Simulation summary

Crystal  Space group  Method  B_0 [GPa]
CsLaHf2O6  P4/mmm  MACE-MPA-0 (machine-learned potential)  169